## the gas-phase dissociative electron attachment e⁻ + TaCl4(NH2) → TaCl4⁻ + NH2
r2SCAN-D4//ωB97X-D3(BJ) results
remark: not checked against measurements; a ground state's spin is unsure
thermochemical threshold energy at 0 K: 1.91 eV

## unpassivated silicon (100) in the p(2×2) tilted-dimer structure, Hf atom (in Cl2Hf; bonded to 2 Cl, and to 3 Si of the surface) of reacted HfCl4 (split into Cl2Hf (on Si) and 2 × Cl (on Si)), coverage 0.85 per nm²
r2SCAN on r2SCAN+rVV10 geometries results
remark: other products may be lower
Bader charge of Hf (ground state): 1.88 e

## dissociative attachment process e + GaCl3(PH3) → Cl⁻ + GaCl2(PH3) in the gas phase
CCSD(T)//ωB97X-D3(BJ) results
remark: not checked against measurements
thermochemical threshold energy at 0 K: 0.87 eV

## unsupported 8-cation-layer (001) slab cleaved from ferroelectric o-ZrO2 (Pca21), polar axis c, with 2 × (O replaced by 2 F) on each face per 27 Å² cell, faces named by its polarization as cut
r2SCAN on r2SCAN+rVV10 geometries results
remark: not checked against measurements
energy of the crystal that it was cut from relative to the bulk monoclinic (P21/c) phase: 50.0 meV per cation

## surface reaction CCHO(ads) + O(ads) → CCO(ads) + OH(ads) on Ir(211)
optB88-vdW//rev-vdW-DF2 results
remark: the same calculation in rev-vdW-DF2 missed its lab check
activation barrier from the separately adsorbed reactants: 1.58 eV

## suspended 6-cation-layer-thick TiO2 membrane cut parallel to the (112) plane of anatase (I41/amd), at -2% biaxial strain, bare
one-shot HSE06 on r2SCAN+rVV10 orbitals and geometries results
remark: not checked against measurements; the k-mesh can miss a band edge
ionisation energy (mean of both faces): 8.86 eV

## gas-phase dissociation W(OMe)2 → W(OMe) + OCH3
B2GP-PLYP-D3(BJ)//ωB97X-D3(BJ) results
remark: not checked against measurements; a ground state's spin is unsure
bond dissociation energy at 0 K: 5.37 eV

## amorphous In-Ga-Zn-O (In:Ga:Zn = 1:3:2), Zn atom (bonded to 4 O; 2.39 Å from the defect) at interstitial H (charge +1; as a hydroxyl; nearest metals Ga at 2.3 Å, Zn at 2.4 Å, Zn at 2.7 Å, Zn at 2.7 Å and Ga at 3.2 Å)
HSE06 on r2SCAN geometries results
remark: such values missed their lab check; a learned potential made the glass
quadrupole coupling C_Q of ⁶⁷Zn: 21.4 MHz

## amorphous In-Zn-O with In:Zn = 5:1, O atom (bonded to 2 In and 2 Zn at 1.94 to 2.30 Å), defect-free, quenched sample 1
r2SCAN with semicore states results
remark: such values missed their lab check; a learned potential made the glass
quadrupole coupling C_Q of ¹⁷O: 1.82 MHz

## amorphous Al2O3 with 7.2 OH per 100 Å² of surface, reaction O-H* + PCl3 → O-PCl2* + HCl, 1.11 nm² cell, gas at 10 Pa
transition-state theory on optB88-vdW//r2SCAN+rVV10 results
remark: r2SCAN+rVV10 missed its lab check on sticking probabilities; a lower path may exist; includes a surface proton's move; one patch of a glass that a learned potential made; other bonds change too; the slab has a lower form
log10 of the net rate per site in s⁻¹, ignoring competing reactions (150 °C): -1.7
log10 of the net rate per site in s⁻¹, ignoring competing reactions (250 °C): -1.5
log10 of the net rate per site in s⁻¹, ignoring competing reactions (350 °C): -1.4
log10 of the net rate per site in s⁻¹, ignoring competing reactions (450 °C): -1.3

## one Pt atom on free-standing pristine monolayer 1H-MoTe2
rev-vdW-DF2 on r2SCAN+rVV10 geometries results
remark: not checked against measurements
barrier to pass through the sheet from its deepest site: 1.25 eV

## baddeleyite-type HfO2, (N(i) + Ti(Hf)) complex, charge +3, C1 symmetry, local vibrational mode: the 2nd highest of 2
r2SCAN results
remark: its lab check passed, but had no case like this; the structure may be metastable in r2SCAN; may lie within the host's longitudinal optical band
harmonic wavenumber: 855 cm-1
harmonic wavenumber (96-site cell): 857 cm-1
harmonic wavenumber (¹⁵N in place of ¹⁴N at the defect's N): 843 cm-1
harmonic wavenumber (¹⁸O in place of ¹⁶O at an O 1.40 Å from the defect's N): 847 cm-1

## the reaction TaF5* + SiI3* → TaF4* + SiFI3* on Si-terminated TaSi2(10-12)
rev-vdW-DF2 results
remark: this method missed its lab check; further bonds break past the saddle
activation barrier from the separately adsorbed reactants: 0.73 eV

## Ti-substituted Pca2₁ HfO2, 6.25% of cation sites, (001) film at +1% biaxial strain, one quasi-random Hf30Ti2O64 cell, single domain, axis 1 the long one and 3 along the polarization as counted from fluorite
LDA results
remark: not checked against measurements
piezoelectric constant e33: -1.92 C/m²
piezoelectric constant e31: -2.28 C/m²
piezoelectric constant e32: -1.75 C/m²
piezoelectric constant e15: -0.44 C/m²
piezoelectric constant e24: 0.64 C/m²

## gas-phase reaction SiHMe3 + H2O → SiHMe2(OH) + CH4
PBE0-D3(BJ) results
remark: not checked against measurements; the barrier from the reactants' complex may be much higher
activation enthalpy at 298 K (one step, from separated reactants): 181.7 kJ/mol
activation entropy at 298 K and 1 bar (one step, from separated reactants): -140 J/(mol K)

## wurtzite GaN in #186, (V(N) + Li(Ga)) complex, net spin 0 μB at charge +1 and 1 μB at charge 0
HISS results
remark: one charge is never the lowest (negative U); such values missed their lab check
emission width at 0 K (electron capture at charge +1): 0.43 eV
emission width at 0 K (hole capture at charge 0): 0.42 eV

## 4H-SiC, (H(i) + P(Si)) complex, on the hexagonal site of Si, net spin 1 μB at charge +1 and 0 μB at charge 0, in a metastable form at charge +1
r2SCAN results
remark: one charge is never the lowest (negative U); such values missed their lab check
emission width at 0 K (electron capture at charge +1): 0.46 eV

## aqueous C2H5O2⁻ ion, singlet, protonated at alcohol O; ligand, in any protonation state: ethylene glycol
ωB97M-V/SMD//B3LYP-D4 with no outer waters results
HOMO energy: -8.257 eV
LUMO energy (may be a diffuse state): 1.366 eV
continuum solvation energy: -303.5 kJ/mol
dipole moment (about the center of mass): 5.47 D

## interstitial O2 in a-Ga2O3, at a site beside a void where it rests at charge 0 as a triplet O2 molecule, with O bonded to no metal, and O bonded to no metal, Fermi level at the conduction band minimum, against O2 gas
r2SCAN results
remark: a learned potential made the glass; not checked against measurements, and a related check on crystals missed; without dispersion; one site in one model
formation energy (charge 0): 1.34 eV
formation energy (charge -1): 0.52 eV
formation energy (charge -2): -0.77 eV

## the gas-phase reaction cymene → cyclo[C(CH3)CHCHC(CHCH3)CHCH] + CH3, cymene: p-cymene
a collision-limit estimate on PBE0-D3(BJ) with Lindemann falloff results
remark: not checked against measurements
log10 of an upper bound on the rate constant in s⁻¹ (300 °C, in 100 Pa of N2): -8.7

## amorphous form of InGaZnO4, In atom (bonded to 4 O and 1 H; to 5 O without the defect; 1.91 Å from the defect) at an O vacancy holding one H (charge +1; as H on metal; the missing O was bonded to 1 In, 2 Ga and 1 Zn; nearest metals Zn at 2.0 Å, Ga at 2.2 Å, In at 2.3 Å, Zn at 3.3 Å and Ga at 3.4 Å)
LAK on r2SCAN geometries results
remark: such values missed their lab check, which had only other elements; a learned potential made the glass; includes a lasting rearrangement of the glass
quadrupole coupling C_Q of ¹¹⁵In: 131 MHz

## alpha-GeTe, point defect As(Te)
r2SCAN+rVV10 with HSE06 band edges + a hydrogenic model with r2SCAN's band mass results
remark: spin-orbit coupling matters here, and is left out; this method missed its lab check
transition level above valence band (0/-1): 0.00 eV
transition level below conduction band (0/-1): 0.72 eV

## SiHN(CH3)2* → N(CH3)2* + SiH* on Si-terminated RhSi(011) (MnP type, lattice parameters b < a < c)
harmonic transition-state theory on r2SCAN+rVV10//rev-vdW-DF2 results
remark: the same calculation in rev-vdW-DF2 missed its lab check on barriers
log10 of the forward rate constant in s⁻¹ (200 °C): 7.8
log10 of the forward rate constant in s⁻¹ (300 °C): 8.8
log10 of the forward rate constant in s⁻¹ (400 °C): 9.6
log10 of the backward rate constant in s⁻¹ (300 °C, per site at unit coverages): 12.0

## amorphous In-Ga-Zn-O (In:Ga:Zn = 3:1:1)
r2SCAN results
remark: a learned potential made the glass
share of In atoms with coordination number 4: 2 %
share of In atoms with coordination number 5: 44 %
share of In atoms with coordination number 6: 53 %
share of In atoms with coordination number 7: 1 %

## an isolated pair of neutral B and I atoms, lowest electronic state found, head-on collision, by centre-of-mass energy
scalar-relativistic CCSD(T) results
remark: not checked against measurements
distance of closest approach (at 1 eV): 1.577 Å
distance of closest approach (at 3 eV): 1.511 Å
distance of closest approach (at 10 eV): 1.363 Å
distance of closest approach (at 30 eV): 1.158 Å
distance of closest approach (at 100 eV): 0.874 Å
distance of closest approach (at 300 eV): 0.631 Å

## alpha-quartz SiO2 in P3221, interstitial Fe, net spin 3 μB at charge +1 and 4 μB at charge 0, in a metastable form at charge +1
HISS results
remark: this method missed its lab check
transition level above valence band (+1/0): 7.16 eV
transition level below conduction band (+1/0): 1.82 eV

## wurtzite ZnO alloyed with Mg at 66.7% of the cation sites, (0001) film at 0% biaxial strain, one quasi-random Mg32Zn16O48 cell, lowest unconstrained path found for polarization reversal in 48 formula units
LDA results
remark: not checked against measurements
switching barrier: 58.1 meV per formula unit

## 3C-SiC (space group F-43m) with 1.56% of the C atoms replaced by Sb (7.6×10²⁰ cm⁻³), periodic array of neutral dopants, at the undoped r2SCAN lattice, no spin-orbit coupling
TASK on r2SCAN geometries results
remark: not checked against measurements
dopant scattering potential for electrons (rms matrix element times cell volume, between states 1.44 Å⁻¹ apart and 0.00 eV from the band edge): 160 eV Å³

## atomic O adsorbed on fluorinated rutile SnO2(110), with 4.7 terminal F and 4.7 bridging F per nm², coverage 0.78 per nm²
r2SCAN+rVV10 results
remark: not checked against measurements; depends on the slab's thickness
adsorption energy (negative if bound): -0.66 eV
adsorption energy (against half a free O2 molecule): 2.17 eV

## bare Cu(111), surface Cu atom (bonded to H and 9 Cu, and to Si of the adsorbate; level with the adsorbate-free surface's top heavy atom; one of 2 alike) beside intact adsorbed Si2H6, coverage 1.14 per nm²
RPBE ΔSCF on r2SCAN+rVV10 geometries results
remark: its lab check passed, but had no case like this; partly dissociated, with a bond stretched by over 18%; at best metastable, as a reacted form is lower
core-level Cu 2p3/2 binding energy (from the Fermi level, calibrated to one measured line): 933.23 eV
core-level Cu 2p3/2 binding-energy shift (relative to the substrate's own line): 0.42 eV

## nickel silicide (Ni2Si) in #62, bound C–vacancy pair, with the vacancy on the Ni site,, the lowest of the inequivalent Ni sites, C next to 3 Ni and 3 Si
r2SCAN results
shortest C-Ni distance: 1.93 Å
shortest C-Si distance: 1.94 Å
distance of C from the nearest ideal Ni site (a vacated one): 1.15 Å

## gaseous ZrEtCl, name: chloro(ethyl)zirconium
ωB97X-D3(BJ) results
remark: a ground state's spin is unsure
Zr-C distance (center to ligand): 2.201 Å
Zr-Cl distance: 2.363 Å
C-Zr-Cl angle: 127 degrees